{"formula": "Cu(100), with half a layer of Cl in fourfold hollows (c(2×2))", "case": "H2 adsorbed, 1.01 nm² cell", "xc": "r²SCAN+rVV10", "shortest distance from the molecule's H to the surface's Cl [Å]": 3.23, "net Bader charge of the adsorbed molecule [e]": 0.00}
{"formula": "2×1-reconstructed Si(100) with both atoms of each dimer terminated by one Cl apiece", "case": "butanethiol adsorbed, 1.18 nm² cell", "xc": "r²SCAN+rVV10", "shortest distance from the molecule's H to the surface's Cl [Å]": 2.86}